According to HSEsol, Mg₄SSeTe₂ in Cm, monoclinic has a calculated band gap of 2.4 eV.
According to LDA, Al$_{2}$SnTe in I$\bar{4}$2d, no. 122 has a calculated band gap of 1.0 eV.